Relaxed structures from a DFT study of Se on S's site beside a vacancy of S in the same plane in free-standing monolayer 2H-MoS2

They can include metastable forms and reference structures, such as a clean host or a free molecule. Learned potentials proposed many of the starting structures, and made any amorphous part.

A slab (Mo36S70Se, charge +2, net moment 2 μB), relaxed in r2SCAN+rVV10:
107
Lattice="19.0338 0 0 -9.5169 16.4837 0 0 0 19" pbc="T T F"
S 14.27 4.607 7.837
S -3.199 7.316 7.839
S 0.026 7.313 7.844
S -0.024 1.819 7.903
S 3.157 1.838 7.895
S 6.339 1.836 7.888
S 9.517 1.837 7.883
S 12.694 1.835 7.872
S 15.885 1.814 7.854
S -1.583 4.578 7.892
S 1.592 4.605 7.854
S 4.76 4.588 7.885
S 7.931 4.586 7.89
S 11.103 4.589 7.881
S 3.18 7.335 7.888
S 6.347 7.333 7.894
S 9.516 7.333 7.894
S 12.682 7.333 7.889
S -4.767 10.071 7.887
S -1.588 10.063 7.876
S 1.592 10.07 7.884
S 4.763 10.078 7.896
S 7.932 10.078 7.902
S 11.099 10.077 7.9
S -6.353 12.822 7.902
S -3.179 12.817 7.89
S 0 12.816 7.887
S 3.177 12.82 7.894
S 6.348 12.822 7.902
S 9.514 12.823 7.908
S -7.945 15.57 7.909
S -4.772 15.571 7.898
S -1.59 15.568 7.889
S 1.59 15.567 7.886
S 4.768 15.566 7.891
S 7.935 15.566 7.912
Mo 6.34 0.004 9.443
Mo 9.519 0.004 9.437
Mo 12.696 0.005 9.435
Mo 1.563 2.782 9.432
Mo 4.752 2.759 9.441
Mo 7.93 2.752 9.44
Mo 11.111 2.756 9.431
Mo 14.303 2.769 9.4
Mo 17.425 2.76 9.401
Mo 0.007 5.499 9.385
Mo 3.172 5.504 9.44
Mo 6.344 5.5 9.445
Mo 9.52 5.5 9.444
Mo 12.695 5.497 9.436
Mo 15.855 5.497 9.373
Mo -4.756 8.236 9.439
Mo -1.587 8.199 9.401
Mo 1.584 8.238 9.439
Mo 4.761 8.247 9.449
Mo -3.174 10.976 9.437
Mo 0 10.977 9.435
Mo 3.171 10.986 9.447
Mo -4.762 13.736 9.45
Mo -1.588 13.731 9.44
Mo 1.587 13.735 9.442
Mo 3.16 0.007 9.455
Mo 15.86 0.006 9.454
Mo 7.931 8.244 9.452
Mo 11.102 8.244 9.451
Mo 6.344 10.991 9.456
Mo 9.516 10.991 9.459
Mo 12.688 10.985 9.452
Mo 4.759 13.739 9.452
Mo 7.927 13.734 9.463
Mo 11.1 13.737 9.462
Mo 9.509 16.479 9.476
S 6.341 1.838 10.993
S 9.525 1.837 10.987
S 3.156 1.858 10.991
S 12.716 1.854 10.972
S 15.866 1.881 10.972
S 1.546 4.611 10.973
S 4.754 4.585 10.997
S 7.933 4.581 10.996
S 11.113 4.579 10.992
S 14.333 4.586 10.958
S -3.147 7.269 10.959
S -0.026 7.276 10.963
S 3.171 7.331 10.997
S 6.344 7.327 11.004
S 9.518 7.325 11.005
S 12.694 7.323 10.996
S -1.586 10.031 10.973
S -4.751 10.062 10.998
S 1.578 10.066 10.996
S 4.755 10.075 11.007
S 7.929 10.072 11.011
S 11.106 10.071 11.01
S -6.341 12.817 11.008
S -3.17 12.809 10.994
S -0.003 12.81 10.99
S 3.168 12.821 11.001
S 6.337 12.82 11.013
S 9.516 12.819 11.017
S -7.928 15.569 11.019
S -4.761 15.573 11.001
S -1.585 15.568 10.99
S 1.59 15.575 10.99
S 4.752 15.577 11.003
S 7.916 15.563 11.018
Se -0.046 1.906 11.163

A slab (Mo36S70Se, charge +1, net moment 1 μB), relaxed in r2SCAN+rVV10:
107
Lattice="19.0338 0 0 -9.5169 16.4837 0 0 0 19" pbc="T T F"
S -1.584 4.579 7.826
S -0.026 1.833 7.924
S 3.162 1.836 7.917
S 6.341 1.836 7.913
S 9.515 1.836 7.908
S 12.69 1.834 7.895
S 15.888 1.83 7.874
S 1.579 4.6 7.875
S 4.757 4.587 7.915
S 7.931 4.587 7.92
S 11.106 4.589 7.911
S 14.284 4.603 7.859
S -3.187 7.308 7.861
S 0.014 7.305 7.865
S 3.177 7.333 7.914
S 6.346 7.333 7.926
S 9.516 7.333 7.926
S 12.685 7.332 7.914
S -4.765 10.069 7.916
S -1.588 10.069 7.898
S 1.59 10.068 7.914
S 4.762 10.077 7.927
S 7.931 10.078 7.936
S 11.1 10.077 7.931
S -6.352 12.822 7.93
S -3.178 12.82 7.915
S 0 12.819 7.911
S 3.176 12.82 7.923
S 6.347 12.822 7.932
S 9.515 12.823 7.937
S -7.944 15.573 7.937
S -4.769 15.571 7.922
S -1.59 15.569 7.911
S 1.588 15.567 7.91
S 4.768 15.57 7.919
S 7.934 15.569 7.934
Mo -1.608 2.817 9.41
Mo 14.298 2.767 9.421
Mo -3.132 5.471 9.384
Mo -0.042 5.472 9.393
Mo -1.587 8.205 9.422
Mo 3.165 0.009 9.479
Mo 6.342 0.003 9.468
Mo 9.517 0.003 9.462
Mo 12.693 0.008 9.46
Mo 15.864 0.018 9.472
Mo 19.022 0.005 9.495
Mo 1.568 2.78 9.453
Mo 4.753 2.754 9.466
Mo 7.931 2.75 9.467
Mo 11.11 2.753 9.456
Mo 3.16 5.502 9.461
Mo 6.342 5.499 9.475
Mo 9.522 5.497 9.474
Mo 12.706 5.495 9.457
Mo -4.748 8.227 9.46
Mo 1.575 8.23 9.46
Mo 4.754 8.243 9.479
Mo 7.931 8.243 9.485
Mo 11.108 8.241 9.48
Mo -6.342 10.986 9.481
Mo -3.171 10.98 9.462
Mo -0.003 10.979 9.46
Mo 3.169 10.987 9.477
Mo 6.342 10.992 9.488
Mo 9.518 10.991 9.491
Mo -7.933 13.74 9.49
Mo -4.76 13.737 9.476
Mo -1.587 13.735 9.465
Mo 1.585 13.737 9.468
Mo 4.758 13.742 9.48
Mo 7.928 13.741 9.491
S 6.342 1.836 11.021
S 9.525 1.835 11.015
S 3.159 1.855 11.017
S 12.713 1.852 10.998
S 15.875 1.91 10.985
S 1.516 4.603 10.986
S 4.743 4.582 11.021
S 7.933 4.578 11.026
S 11.124 4.576 11.015
S 14.36 4.579 10.972
S -3.127 7.25 10.973
S -0.048 7.256 10.977
S 3.158 7.325 11.021
S 6.34 7.325 11.035
S 9.522 7.322 11.035
S 12.706 7.317 11.02
S -1.587 10.037 11
S -4.743 10.056 11.02
S 1.57 10.059 11.018
S 4.75 10.073 11.037
S 7.929 10.073 11.042
S 11.11 10.07 11.039
S -6.338 12.82 11.036
S -3.167 12.813 11.021
S -0.004 12.814 11.018
S 3.165 12.823 11.029
S 6.337 12.826 11.042
S 9.516 12.825 11.046
S -7.931 15.579 11.04
S -4.758 15.574 11.027
S -1.585 15.569 11.018
S 1.588 15.576 11.017
S 4.756 15.588 11.024
S 7.916 15.577 11.039
Se -0.052 1.932 11.174

A slab (Mo36S70Se, charge +1, net moment 3 μB), relaxed in r2SCAN+rVV10:
107
Lattice="19.0338 0 0 -9.5169 16.4837 0 0 0 19" pbc="T T F"
S 15.822 1.777 7.849
S 0.028 7.382 7.843
S 0.015 1.812 7.925
S 3.185 1.823 7.926
S 6.347 1.832 7.927
S 9.51 1.835 7.923
S 12.672 1.828 7.906
S -1.578 4.573 7.945
S 1.621 4.575 7.871
S 4.777 4.586 7.916
S 7.94 4.584 7.93
S 11.103 4.589 7.925
S 14.267 4.608 7.883
S -3.2 7.317 7.886
S 3.19 7.344 7.909
S 6.356 7.333 7.93
S 9.522 7.332 7.938
S 12.686 7.331 7.937
S -4.767 10.07 7.932
S -1.593 10.083 7.911
S 1.595 10.094 7.914
S 4.766 10.083 7.927
S 7.937 10.074 7.939
S 11.102 10.072 7.943
S -6.347 12.815 7.941
S -3.181 12.822 7.93
S -0.005 12.827 7.921
S 3.171 12.821 7.925
S 6.344 12.815 7.932
S 9.519 12.816 7.942
S 4.747 15.549 7.918
S -7.935 15.557 7.939
S -4.764 15.566 7.936
S -1.592 15.568 7.927
S 1.576 15.565 7.919
S 7.932 15.553 7.93
Mo 17.353 2.694 9.371
Mo 14.281 2.757 9.433
Mo -3.165 5.488 9.424
Mo 0.028 5.587 9.355
Mo -1.586 8.22 9.435
Mo 3.164 -0.001 9.491
Mo 6.344 0.001 9.486
Mo 9.514 0.003 9.479
Mo 7.93 2.75 9.483
Mo 1.605 2.762 9.461
Mo 4.762 2.759 9.478
Mo 11.103 2.751 9.473
Mo 3.173 5.504 9.453
Mo 6.353 5.498 9.483
Mo 9.522 5.499 9.49
Mo 12.695 5.492 9.483
Mo -4.752 8.237 9.487
Mo 7.934 8.243 9.494
Mo 11.107 8.241 9.498
Mo 1.591 8.254 9.457
Mo 4.763 8.252 9.479
Mo -3.173 10.984 9.479
Mo -0.001 10.991 9.47
Mo 3.172 10.993 9.481
Mo 6.348 10.988 9.491
Mo 9.518 10.989 9.499
Mo 12.69 10.984 9.497
Mo -7.929 13.731 9.498
Mo -4.761 13.737 9.493
Mo -1.591 13.735 9.482
Mo 1.583 13.736 9.479
Mo 4.753 13.733 9.484
Mo 7.924 13.73 9.491
Mo 3.165 16.481 9.468
Mo 6.331 16.473 9.469
Mo 9.509 16.48 9.488
S 3.173 1.847 11.029
S 6.343 1.837 11.038
S 9.52 1.834 11.035
S 12.702 1.843 11.009
S 15.843 1.86 11.002
S 1.533 4.623 10.971
S 4.749 4.592 11.027
S 7.933 4.58 11.042
S 11.112 4.573 11.038
S 14.336 4.572 10.998
S -3.133 7.271 11
S -0.02 7.302 10.996
S 3.167 7.332 11.017
S 6.341 7.328 11.041
S 12.7 7.319 11.044
S -1.584 10.046 11.012
S -4.747 10.065 11.044
S 1.581 10.071 11.027
S 4.755 10.076 11.042
S -3.17 12.814 11.041
S -0.003 12.816 11.034
S 3.166 12.821 11.04
S 6.337 12.819 11.047
S -7.938 15.57 11.048
S -4.76 15.571 11.046
S -1.585 15.568 11.038
S 1.584 15.571 11.032
S 4.748 15.571 11.031
S 7.913 15.566 11.036
S 9.519 7.325 11.052
S 7.93 10.072 11.053
S 11.106 10.071 11.056
S -6.341 12.817 11.053
S 9.513 12.822 11.053
Se -0.066 1.914 11.157

A slab (Mo36S70Se), relaxed in r2SCAN+rVV10:
107
Lattice="19.0338 0 0 -9.5169 16.4837 0 0 0 19" pbc="T T F"
S -1.584 4.58 7.82
S -0.026 1.834 7.931
S 3.165 1.835 7.925
S 6.342 1.836 7.926
S 9.514 1.836 7.921
S 12.687 1.832 7.903
S 15.887 1.831 7.882
S 1.578 4.6 7.882
S 4.757 4.587 7.924
S 7.931 4.586 7.931
S 11.105 4.589 7.919
S 14.284 4.603 7.867
S -3.187 7.309 7.869
S 0.014 7.306 7.872
S 3.177 7.334 7.921
S 6.346 7.332 7.937
S 9.516 7.332 7.937
S 12.684 7.332 7.922
S -4.765 10.07 7.924
S -1.588 10.073 7.907
S 1.589 10.07 7.922
S 4.761 10.078 7.938
S 7.931 10.078 7.945
S 11.1 10.077 7.941
S -6.352 12.822 7.941
S -3.179 12.821 7.927
S 0 12.82 7.923
S 3.175 12.821 7.934
S 6.346 12.823 7.943
S 9.515 12.824 7.948
S -7.944 15.573 7.945
S -4.768 15.57 7.934
S -1.59 15.569 7.925
S 1.587 15.567 7.922
S 4.767 15.57 7.927
S 7.933 15.568 7.942
Mo -1.607 2.828 9.411
Mo 14.298 2.767 9.429
Mo -3.124 5.467 9.386
Mo -0.05 5.469 9.394
Mo -1.587 8.206 9.429
Mo 3.163 0.009 9.491
Mo 6.341 0.004 9.482
Mo 9.518 0.003 9.477
Mo 12.694 0.008 9.471
Mo 15.866 0.018 9.479
Mo 19.019 0.006 9.502
Mo 1.569 2.78 9.459
Mo 4.753 2.756 9.478
Mo 7.931 2.751 9.481
Mo 11.11 2.754 9.468
Mo 3.157 5.505 9.468
Mo 6.34 5.498 9.488
Mo 9.523 5.497 9.486
Mo 12.709 5.498 9.465
Mo -4.749 8.225 9.467
Mo 1.576 8.227 9.467
Mo 4.754 8.244 9.489
Mo 7.931 8.244 9.497
Mo 11.108 8.241 9.491
Mo -6.341 10.985 9.493
Mo -3.172 10.979 9.473
Mo -0.003 10.979 9.472
Mo 3.167 10.986 9.488
Mo 6.342 10.992 9.499
Mo 9.517 10.991 9.502
Mo -7.933 13.742 9.501
Mo -4.76 13.737 9.489
Mo -1.588 13.734 9.479
Mo 1.585 13.737 9.482
Mo 4.758 13.744 9.491
Mo 7.927 13.741 9.501
S 6.34 1.838 11.035
S 9.526 1.837 11.03
S 3.156 1.857 11.026
S 12.716 1.854 11.007
S 15.878 1.914 10.993
S 1.51 4.603 10.995
S 4.738 4.585 11.034
S 7.932 4.58 11.04
S 11.128 4.579 11.029
S 14.365 4.579 10.982
S -3.124 7.247 10.983
S -0.05 7.253 10.986
S 3.156 7.324 11.034
S 6.339 7.325 11.048
S 9.523 7.323 11.048
S 12.708 7.316 11.033
S -1.587 10.034 11.009
S -4.743 10.051 11.034
S 1.57 10.055 11.032
S 4.749 10.073 11.049
S -6.34 12.819 11.05
S -3.169 12.81 11.035
S -0.003 12.812 11.032
S 3.166 12.823 11.042
S -4.761 15.574 11.042
S -1.585 15.569 11.033
S 1.59 15.576 11.031
S 4.759 15.591 11.037
S 7.929 10.074 11.056
S 11.11 10.07 11.052
S 6.337 12.826 11.054
S 9.516 12.825 11.058
S -7.935 15.582 11.054
S 7.915 15.578 11.052
Se -0.055 1.936 11.18

A slab (Mo36S70Se), relaxed in HSE06:
107
Lattice="18.902 0 0 -9.451 16.3696 0 0 0 19" pbc="T T F"
S -1.573 4.548 7.829
S -0.028 1.821 7.938
S 3.144 1.822 7.932
S 6.298 1.823 7.933
S 9.448 1.823 7.928
S 12.599 1.819 7.91
S 15.78 1.818 7.889
S 1.567 4.57 7.891
S 4.725 4.556 7.932
S 7.876 4.555 7.939
S 11.028 4.557 7.927
S 14.187 4.573 7.875
S -3.166 7.256 7.877
S 0.015 7.252 7.88
S 3.155 7.283 7.93
S 6.302 7.281 7.945
S 9.45 7.282 7.945
S 12.596 7.281 7.93
S -4.732 10 7.931
S -1.577 10.003 7.913
S 1.579 9.999 7.929
S 4.728 10.007 7.946
S 11.023 10.007 7.949
S -6.308 12.733 7.949
S -3.157 12.732 7.934
S 0 12.731 7.93
S 3.154 12.731 7.941
S 6.302 12.733 7.95
S -4.735 15.462 7.941
S -1.579 15.461 7.932
S 1.575 15.459 7.929
S 4.735 15.46 7.933
S 7.879 15.46 7.949
S 7.876 10.008 7.953
S 9.45 12.734 7.955
S -7.889 15.465 7.952
Mo 14.199 2.747 9.427
Mo -1.596 2.808 9.41
Mo -3.102 5.429 9.386
Mo -0.049 5.43 9.394
Mo -1.576 8.149 9.428
Mo 3.141 0.008 9.489
Mo 6.297 0.003 9.481
Mo 9.452 0.003 9.475
Mo 12.607 0.007 9.469
Mo 15.757 0.017 9.478
Mo 18.888 0.006 9.502
Mo 4.72 2.737 9.477
Mo 7.876 2.732 9.48
Mo 11.033 2.735 9.467
Mo 1.558 2.76 9.458
Mo 3.135 5.467 9.469
Mo 6.296 5.46 9.488
Mo 9.458 5.459 9.486
Mo 12.621 5.46 9.464
Mo -4.716 8.168 9.466
Mo 1.565 8.169 9.467
Mo 4.722 8.187 9.49
Mo 7.876 8.186 9.497
Mo 11.031 8.184 9.491
Mo -6.297 10.908 9.492
Mo -3.151 10.902 9.472
Mo -0.002 10.903 9.47
Mo 3.145 10.909 9.488
Mo 6.298 10.915 9.499
Mo 9.451 10.915 9.502
Mo -7.878 13.647 9.501
Mo -4.727 13.642 9.488
Mo -1.577 13.639 9.478
Mo 1.574 13.641 9.48
Mo 4.725 13.648 9.49
Mo 7.872 13.645 9.5
S 3.134 1.844 11.016
S 6.297 1.825 11.025
S 9.461 1.824 11.02
S 12.628 1.84 10.997
S 15.766 1.9 10.985
S 7.878 4.547 11.031
S 11.051 4.547 11.02
S 14.264 4.545 10.975
S 1.5 4.57 10.987
S 4.706 4.552 11.026
S -3.103 7.198 10.975
S -0.05 7.203 10.978
S 3.134 7.273 11.027
S 6.295 7.274 11.04
S 9.457 7.272 11.04
S 12.62 7.265 11.025
S -4.71 9.981 11.025
S -1.576 9.963 10.999
S 1.559 9.985 11.023
S 4.717 10.003 11.041
S 7.874 10.004 11.048
S 11.033 10 11.044
S -6.296 12.73 11.041
S -3.146 12.721 11.025
S -0.003 12.722 11.022
S 3.144 12.734 11.033
S 6.293 12.737 11.045
S 9.449 12.737 11.049
S -7.879 15.473 11.045
S -4.727 15.466 11.032
S -1.574 15.461 11.024
S 1.579 15.468 11.021
S 4.726 15.482 11.028
S 7.86 15.469 11.043
Se -0.054 1.921 11.171

A slab (Mo36S70Se, charge -1, net moment 1 μB), relaxed in r2SCAN+rVV10:
107
Lattice="19.0338 0 0 -9.5169 16.4837 0 0 0 19" pbc="T T F"
S -1.584 4.593 7.814
S 14.246 4.584 7.845
S -0.025 1.842 7.946
S 3.177 1.824 7.927
S 6.347 1.827 7.932
S 9.509 1.828 7.926
S 12.676 1.822 7.905
S 15.885 1.838 7.894
S 1.618 4.58 7.859
S 4.771 4.58 7.922
S 7.931 4.582 7.934
S 11.091 4.582 7.917
S -3.18 7.333 7.865
S 0.007 7.331 7.866
S 3.181 7.336 7.919
S 6.349 7.333 7.941
S 9.514 7.333 7.941
S 12.681 7.334 7.92
S -4.764 10.078 7.931
S -1.588 10.077 7.918
S 1.589 10.078 7.928
S 4.762 10.083 7.947
S -3.177 12.822 7.941
S -0.001 12.821 7.938
S 3.176 12.825 7.948
S -4.765 15.566 7.946
S -1.59 15.564 7.938
S 1.583 15.563 7.934
S 4.768 15.574 7.941
S 7.932 10.084 7.956
S 11.1 10.083 7.951
S -6.351 12.826 7.956
S 6.347 12.83 7.958
S 9.515 12.831 7.964
S -7.944 15.578 7.959
S 7.933 15.578 7.959
Mo 14.278 2.763 9.43
Mo -1.612 2.857 9.425
Mo 0.008 5.449 9.358
Mo 15.853 5.444 9.352
Mo -1.587 8.214 9.439
Mo 3.17 0.007 9.501
Mo 6.344 0 9.494
Mo 9.515 0 9.488
Mo 12.688 0.006 9.481
Mo 15.865 0.027 9.492
Mo 19.02 0.015 9.515
Mo 7.931 2.747 9.486
Mo 11.102 2.749 9.471
Mo 1.59 2.776 9.461
Mo 4.761 2.751 9.481
Mo 3.17 5.497 9.46
Mo 6.345 5.496 9.489
Mo 9.519 5.495 9.488
Mo 12.696 5.49 9.456
Mo -4.751 8.226 9.462
Mo 1.578 8.229 9.461
Mo 4.756 8.244 9.491
Mo 7.931 8.245 9.502
Mo 11.106 8.241 9.493
Mo -6.34 10.987 9.503
Mo -3.171 10.981 9.485
Mo -0.003 10.981 9.483
Mo 3.167 10.988 9.498
Mo 6.342 10.996 9.51
Mo 9.518 10.995 9.514
Mo -7.932 13.747 9.516
Mo -4.758 13.737 9.504
Mo -1.587 13.733 9.495
Mo 1.583 13.737 9.496
Mo 4.757 13.749 9.506
Mo 7.927 13.749 9.517
S 6.343 1.837 11.042
S 9.524 1.836 11.037
S 3.166 1.855 11.032
S 12.706 1.852 11.012
S 15.871 1.935 11.003
S 1.529 4.596 10.998
S 4.743 4.583 11.034
S 7.933 4.578 11.043
S 11.123 4.577 11.029
S 14.344 4.571 10.986
S -3.136 7.224 10.968
S -0.037 7.23 10.97
S 3.154 7.318 11.026
S 6.339 7.324 11.05
S 12.71 7.31 11.026
S -4.743 10.044 11.04
S -1.586 10.032 11.021
S 1.57 10.048 11.038
S -0.003 12.81 11.047
S -1.585 15.568 11.047
S 1.588 15.576 11.044
S 4.758 15.598 11.049
S 9.524 7.321 11.05
S 4.749 10.07 11.055
S 7.929 10.074 11.064
S 11.111 10.067 11.059
S -6.339 12.819 11.063
S -3.168 12.808 11.05
S 3.166 12.823 11.055
S 6.337 12.83 11.067
S 9.516 12.829 11.071
S -7.933 15.589 11.066
S -4.758 15.574 11.055
S 7.915 15.592 11.065
Se -0.051 1.958 11.186

A slab (Mo36S70Se, charge -1, net moment 1 μB), relaxed in HSE06:
107
Lattice="18.902 0 0 -9.451 16.3696 0 0 0 19" pbc="T T F"
S -1.572 4.562 7.825
S -0.024 1.827 7.949
S 3.155 1.811 7.934
S 6.303 1.815 7.937
S 9.444 1.815 7.931
S 12.588 1.809 7.911
S 15.775 1.823 7.899
S 1.609 4.546 7.865
S 4.738 4.548 7.928
S 7.877 4.55 7.939
S 11.015 4.55 7.923
S 14.146 4.55 7.851
S -3.157 7.288 7.87
S 0.006 7.287 7.872
S 3.159 7.284 7.925
S 6.305 7.282 7.945
S 9.449 7.282 7.945
S 12.594 7.283 7.926
S -4.731 10.01 7.936
S -1.577 10.009 7.925
S 1.578 10.01 7.933
S -3.155 12.734 7.946
S -0.001 12.733 7.942
S -1.579 15.457 7.943
S 1.572 15.455 7.938
S 4.735 15.464 7.944
S 4.729 10.013 7.95
S 7.877 10.013 7.959
S 11.023 10.012 7.955
S -6.307 12.737 7.96
S 3.154 12.736 7.951
S 6.303 12.74 7.961
S 9.45 12.741 7.967
S -7.889 15.469 7.964
S -4.732 15.458 7.951
S 7.879 15.468 7.963
Mo 14.18 2.741 9.429
Mo -1.599 2.827 9.419
Mo 0.013 5.417 9.355
Mo 15.74 5.413 9.35
Mo -1.576 8.161 9.439
Mo 3.148 0.006 9.498
Mo 6.3 0 9.491
Mo 9.45 0 9.484
Mo 12.601 0.005 9.477
Mo 15.756 0.024 9.488
Mo 18.889 0.012 9.512
Mo 4.729 2.731 9.479
Mo 7.877 2.728 9.483
Mo 11.025 2.73 9.468
Mo 1.578 2.754 9.46
Mo 3.149 5.458 9.459
Mo 6.301 5.458 9.486
Mo 9.454 5.456 9.485
Mo 12.608 5.451 9.455
Mo -4.718 8.172 9.459
Mo 1.568 8.175 9.458
Mo 4.724 8.187 9.487
Mo 7.877 8.187 9.498
Mo 11.029 8.184 9.49
Mo -6.297 10.911 9.499
Mo -3.15 10.906 9.483
Mo -0.002 10.907 9.48
Mo 3.146 10.913 9.493
Mo 6.299 10.919 9.505
Mo 9.452 10.918 9.509
Mo -4.725 13.642 9.501
Mo -1.576 13.639 9.491
Mo 1.573 13.642 9.492
Mo -7.877 13.65 9.512
Mo 4.725 13.652 9.501
Mo 7.872 13.651 9.511
S 3.145 1.841 11.021
S 6.3 1.824 11.031
S 9.458 1.823 11.026
S 12.618 1.837 11.001
S 15.76 1.916 10.992
S 7.878 4.546 11.032
S 11.046 4.545 11.018
S 14.243 4.538 10.977
S 1.521 4.563 10.989
S 4.711 4.552 11.023
S -3.117 7.18 10.96
S -0.033 7.186 10.962
S 3.133 7.268 11.015
S 6.295 7.273 11.038
S 9.457 7.27 11.038
S 12.622 7.259 11.015
S -4.711 9.976 11.029
S -1.575 9.966 11.011
S 1.561 9.98 11.026
S 4.717 10 11.043
S 11.034 9.997 11.046
S -3.146 12.721 11.039
S -0.002 12.722 11.035
S 3.145 12.734 11.042
S -4.724 15.466 11.044
S -1.573 15.461 11.036
S 1.577 15.468 11.032
S 4.725 15.488 11.037
S 7.874 10.003 11.051
S -6.296 12.729 11.051
S 6.293 12.739 11.054
S 9.45 12.739 11.058
S -7.878 15.479 11.055
S 7.86 15.48 11.053
Se -0.049 1.939 11.175

A slab (Mo36S70Se, charge -2, net moment 2 μB), relaxed in r2SCAN+rVV10:
107
Lattice="19.0338 0 0 -9.5169 16.4837 0 0 0 19" pbc="T T F"
S -1.587 4.577 7.82
S 0.012 1.819 7.93
S 3.184 1.822 7.938
S 6.349 1.827 7.948
S 9.507 1.828 7.942
S 12.668 1.82 7.916
S 15.846 1.815 7.878
S 1.611 4.57 7.875
S 4.767 4.577 7.937
S 11.095 4.579 7.933
S 14.251 4.574 7.862
S 0.005 7.347 7.865
S 3.176 7.332 7.93
S 12.686 7.331 7.933
S -3.18 7.351 7.863
S -4.763 10.083 7.939
S -1.589 10.094 7.919
S 1.587 10.082 7.935
S -3.177 12.83 7.949
S -0.003 12.829 7.945
S 1.577 15.564 7.944
S 4.755 15.564 7.941
S 7.931 4.579 7.952
S 6.347 7.328 7.955
S 9.516 7.329 7.956
S 4.759 10.079 7.956
S 7.932 10.077 7.967
S 11.102 10.079 7.962
S -6.347 12.824 7.964
S 3.171 12.823 7.955
S 6.344 12.823 7.963
S 9.518 12.824 7.969
S -7.932 15.568 7.962
S -4.759 15.567 7.957
S -1.591 15.568 7.95
S 7.933 15.569 7.955
Mo 14.272 2.752 9.439
Mo 17.424 2.784 9.382
Mo -3.16 5.489 9.354
Mo -0.014 5.487 9.359
Mo -1.588 8.234 9.439
Mo -0.004 0.004 9.508
Mo 3.176 0.003 9.51
Mo 6.345 0 9.508
Mo 9.514 0 9.502
Mo 12.682 0.003 9.489
Mo 15.856 0.016 9.483
Mo 4.762 2.746 9.496
Mo 7.931 2.745 9.504
Mo 11.1 2.744 9.486
Mo 1.595 2.765 9.47
Mo 3.162 5.495 9.47
Mo 6.342 5.493 9.505
Mo 9.522 5.492 9.504
Mo 12.703 5.488 9.467
Mo -4.744 8.234 9.47
Mo 1.57 8.235 9.467
Mo 4.752 8.241 9.501
Mo 7.931 8.241 9.515
Mo 11.11 8.239 9.504
Mo -6.338 10.987 9.512
Mo -3.17 10.991 9.492
Mo -0.005 10.991 9.489
Mo 3.164 10.988 9.505
Mo 6.341 10.991 9.518
Mo 9.519 10.991 9.522
Mo -7.929 13.742 9.522
Mo -4.756 13.738 9.514
Mo -1.588 13.738 9.505
Mo 1.581 13.738 9.505
Mo 4.753 13.743 9.51
Mo 7.927 13.743 9.516
S 12.706 1.847 11.024
S 3.165 1.85 11.043
S 15.878 1.915 10.996
S 1.506 4.602 10.995
S 4.735 4.581 11.047
S 11.131 4.575 11.042
S 14.367 4.578 10.983
S -3.122 7.244 10.985
S -0.052 7.247 10.985
S 3.144 7.316 11.033
S 12.719 7.308 11.033
S -4.739 10.049 11.049
S -1.586 10.043 11.025
S 1.566 10.051 11.044
S 6.343 1.835 11.059
S 9.523 1.834 11.054
S 7.932 4.577 11.059
S 6.334 7.323 11.062
S 9.527 7.32 11.062
S 4.746 10.068 11.063
S 7.928 10.072 11.073
S 11.113 10.065 11.068
S -6.338 12.819 11.071
S -3.168 12.812 11.06
S -0.004 12.813 11.056
S 3.164 12.822 11.062
S 6.337 12.829 11.07
S 9.514 12.828 11.075
S -7.933 15.586 11.07
S -4.757 15.572 11.068
S -1.585 15.568 11.062
S 1.587 15.574 11.055
S 4.757 15.593 11.051
S 7.915 15.59 11.055
Se -0.06 1.942 11.18
